Calculated properties

r²SCAN gives tetragonal Hf5Sb2V (space group I4/mcm) a 5d orbital population per Hf atom (occupied states) of 3.2, a normalized first moment of the occupied Hf 5d projected density of states about EF of -1.86 eV, a 3d orbital population per V atom (occupied states) of 3.9, a normalized first moment of the occupied V 3d projected density of states about EF of -1.34 eV, a 5s orbital population per Sb atom (occupied states) of 1.4 and a normalized first moment of the occupied Sb 5s projected density of states about EF of -10.52 eV. r²SCAN gives monoclinic K4LiO6Re (space group C2/m) a 3p orbital population per K atom (occupied states) of 5.9, a DOS-weighted average of E − E_VBM over occupied K 3p states of -12.18 eV, a 5d orbital population per Re atom (occupied states) of 3.8, a DOS-weighted average of E − E_VBM over occupied Re 5d states of -4.39 eV, a 2p orbital population per O atom (occupied states) of 5.0 and a DOS-weighted average of E − E_VBM over occupied O 2p states of -1.70 eV.